First-principles data

With r²SCAN, we obtain for a 2D form of GeSc2Te4 an E_vac − E_VBM of 5.63 eV.

With GGA-PBE, we obtain for a 2D form of MoTe2 an E_vac − E_VBM of 4.89 eV.

With HSE, we obtain for a 2D form of NaBiCl4 an E_vac − E_VBM of 8.19 eV.

With LDA, we obtain for a 2D form of GeSb2S4 (remark: doubtful) an E_vac − E_VBM of 5.05 eV.